{"formula": "MnCr5", "sg": "Cmmm", "case": "on the lattice of MoCr5", "xc": "r2SCAN", "avg. NN distance r_NN [angstrom]": 2.494, "average of the 8 shortest interatomic distances from the Mn site [angstrom]": 2.503}
{"formula": "Sc₂TaNbN₄O₂", "sg": "No. 6", "xc": "MACE-MPA-0 (machine-learned potential)", "formation enthalpy [eV/atom]": -1.9}